- single Mo atom on suspended single-layer 1T-HfSe2 with one V_Se in the top face: r2SCAN+rVV10 (remark: not checked against measurements) barrier to pass through the sheet from where it lands (from above) 1.59 eV, barrier to pass through the sheet from where it lands (from below) 1.80 eV
- Cu adatom on freestanding 1H-MoS2 (monolayer) with a triple S-column vacancy around one ring: RPBE on r2SCAN+rVV10 geometries (remark: not checked against measurements; leaving the opening costs more) barrier to pass through the sheet from where it lands 1.71 eV
- Mn single atom on pristine 1T-phase TiS2 monolayer, free-standing: rev-vdW-DF2 on r2SCAN+rVV10 geometries (remark: not checked against measurements) barrier to pass through the sheet from where it lands 1.98 eV
- one Zr atom on free-standing pristine monolayer 1H-TaS2: r2SCAN+rVV10 on rev-vdW-DF2 geometries (remark: not checked against measurements; noisy, as this method makes the sheet falsely magnetic) barrier to pass through the sheet from where it lands 4.20 eV
- Bi adatom on free-standing 1H-WS2 monolayer with a WS_6 vacancy, one W removed with all six nearest S: r2SCAN+rVV10 (remark: not checked against measurements; the empty opening is metastable; the atom falls into the opening, which then holds it; leaving the opening costs more) barrier to pass through the sheet from where it lands 0.00 eV
- Zr on free-standing graphene with an N_4 divacancy (N substituting rim carbons): HSE06+rVV10 on r2SCAN+rVV10 geometries (remark: not checked against measurements; leaving the opening costs more) barrier to pass through the sheet from where it lands 1.42 eV
- one Y atom on free-standing monolayer h-BN with a single N vacancy: r2SCAN+rVV10 (remark: not checked against measurements; a lower path may be missing; assumes that the spin changes freely) barrier to pass through the sheet from where it lands (from above) 3.41 eV, barrier to pass through the sheet from where it lands (from below) 3.41 eV
- lone cobalt atom on a free-standing one-layer h-BN membrane with a 21.8° pentagon/heptagon tilt grain boundary of the N-N bonded type: rev-vdW-DF2 on r2SCAN+rVV10 geometries (remark: not checked against measurements; the highest hop lies on one face, not in the crossing) barrier to pass through the sheet from where it lands (from above) 1.01 eV, barrier to pass through the sheet from where it lands (from below) 2.25 eV
- one Ti atom on free-standing monolayer 1H-MoS2 with two neighbouring empty S columns: RPBE on r2SCAN+rVV10 geometries (remark: not checked against measurements; leaving the opening costs more) barrier to pass through the sheet from where it lands 1.89 eV
- Bi single atom + V_Se(top) + V_Se(bottom), same column, in free-standing 1H-WSe2 monolayer: HSE06+rVV10 on r2SCAN+rVV10 geometries (remark: not checked against measurements) barrier to pass through the sheet from where it lands 2.86 eV
- single Na atom on freestanding graphene with a divacancy whose 4 edge carbons each bind a single H: HSE06+rVV10 on r2SCAN+rVV10 geometries (remark: not checked against measurements) barrier to pass through the sheet from where it lands 2.16 eV
- one Ti atom on free-standing pristine monolayer h-BN, at 4% biaxial tension: HSE06+rVV10 on r2SCAN+rVV10 geometries (remark: not checked against measurements; assumes that the spin changes freely) barrier to pass through the sheet from where it lands 3.37 eV
- one Ga atom on free-standing monolayer 1T-PtSe2 with one Se vacancy in the upper face: HSE06+rVV10 on r2SCAN+rVV10 geometries (remark: not checked against measurements; may not be converged; from below, a trap on the path costs more to leave; leaving the opening costs more) barrier to pass through the sheet from where it lands (from above) 2.00 eV, barrier to pass through the sheet from where it lands (from below) 0.55 eV
- W single atom on pristine 1T-phase HfSe2 monolayer, free-standing: r2SCAN+rVV10 (remark: not checked against measurements) barrier to pass through the sheet from where it lands 1.67 eV
- isolated Re atom on free-standing monolayer h-BN with a tetravacancy (one N and its 3 neighbours removed) whose 6 rim sites are occupied by O: HSE06+rVV10 on r2SCAN+rVV10 geometries (remark: not checked against measurements) barrier to pass through the sheet from where it lands 1.58 eV
- one Li atom on substrate-free monolayer 1H-WS2 with an isolated O_S point defect in the top S sublayer: HSE06+rVV10 on r2SCAN+rVV10 geometries (remark: not checked against measurements) barrier to pass through the sheet from where it lands (from above) 5.23 eV, barrier to pass through the sheet from where it lands (from below) 4.84 eV
- one Li atom on free-standing single-layer 1T-PtSe2 with one Pt atom removed: HSE06+rVV10 on r2SCAN+rVV10 geometries (remark: not checked against measurements; a trap on the path costs more to leave) barrier to pass through the sheet from where it lands (from above) 0.46 eV, barrier to pass through the sheet from where it lands (from below) 0.79 eV
- one V atom on free-standing monolayer h-BN with a four-atom hole (one N and its three neighbours): r2SCAN+rVV10 (remark: not checked against measurements; the atom falls into the opening, which then holds it; leaving the opening costs more) barrier to pass through the sheet from where it lands 0.00 eV
- one Fe atom on free-standing graphene with a six-atom hole (one ring) whose 6 rim atoms each carry one F: rev-vdW-DF2 on r2SCAN+rVV10 geometries (remark: not checked against measurements; a trap on the path costs more to leave; assumes that the spin changes freely) barrier to pass through the sheet from where it lands 0.46 eV
- Cr single atom + V_S(top) + V_S(bottom), same column, in free-standing 1H-NbS2 monolayer: RPBE on rev-vdW-DF2 geometries (remark: not checked against measurements) barrier to pass through the sheet from where it lands 2.01 eV
- Ta single atom + V_Se(top) + V_Se(bottom), same column, in free-standing 1H-MoSe2 monolayer: RPBE on r2SCAN+rVV10 geometries (remark: not checked against measurements; leaving the opening costs more) barrier to pass through the sheet from where it lands 2.10 eV
- lone magnesium atom on a free-standing one-layer h-BN membrane with a 21.8° pentagon/heptagon tilt grain boundary of the B-B bonded type: rev-vdW-DF2 on r2SCAN+rVV10 geometries (remark: not checked against measurements) barrier to pass through the sheet from where it lands (from above) 4.82 eV, barrier to pass through the sheet from where it lands (from below) 4.78 eV
- lone sodium atom on a free-standing one-layer h-BN membrane with a 21.8° pentagon/heptagon tilt grain boundary of the N-N bonded type: r2SCAN+rVV10 (remark: not checked against measurements) barrier to pass through the sheet from where it lands (from above) 5.21 eV, barrier to pass through the sheet from where it lands (from below) 5.20 eV
- single Sn atom on freestanding pristine monolayer 1H-MoS2: HSE06+rVV10 on r2SCAN+rVV10 geometries (remark: not checked against measurements; assumes that the spin changes freely) barrier to pass through the sheet from where it lands 5.64 eV
- one Al atom on substrate-free monolayer 1H-WS2 with an isolated O_S point defect in the top S sublayer: HSE06+rVV10 on r2SCAN+rVV10 geometries (remark: not checked against measurements) barrier to pass through the sheet from where it lands (from above) 4.80 eV, barrier to pass through the sheet from where it lands (from below) 4.12 eV
- Y adatom on free-standing graphene with a H-passivated six-atom pore (one ring missing), one H on each of the 6 rim atoms: RPBE on r2SCAN+rVV10 geometries (remark: not checked against measurements) barrier to pass through the sheet from where it lands 1.11 eV
- single Pd atom on free-standing graphene with a 3-atom vacancy cluster (trivacancy): r2SCAN+rVV10 (remark: not checked against measurements; the atom falls into the opening, which then holds it; leaving the opening costs more) barrier to pass through the sheet from where it lands 0.00 eV
- one Pd atom on free-standing monolayer 1H-MoS2 with two S vacancies, one in each face and as close as they can be, at 6% biaxial tension: rev-vdW-DF2 on r2SCAN+rVV10 geometries (remark: not checked against measurements; leaving the opening costs more) barrier to pass through the sheet from where it lands 0.37 eV
- isolated Bi atom on suspended graphene with a 555-777 reconstructed double vacancy: rev-vdW-DF2 on r2SCAN+rVV10 geometries (remark: not checked against measurements; assumes that the spin changes freely) barrier to pass through the sheet from where it lands 8.30 eV
- single In atom on suspended single-layer 1T-TiS2 with one V_S in the top face: rev-vdW-DF2 on r2SCAN+rVV10 geometries (remark: not checked against measurements; a trap on the path costs more to leave) barrier to pass through the sheet from where it lands (from above) 2.57 eV, barrier to pass through the sheet from where it lands (from below) 2.83 eV
- one Hf atom on free-standing graphene with a trivacancy: r2SCAN+rVV10 (remark: not checked against measurements; leaving the opening costs more) barrier to pass through the sheet from where it lands 0.02 eV
- single P atom on a freestanding h-BN monolayer with one B vacancy: r2SCAN+rVV10 (remark: r2SCAN+rVV10 missed the one such barrier measured; only between two bound sites, not for getting free; leaving the opening costs more) barrier to pass through the sheet from where it lands 4.25 eV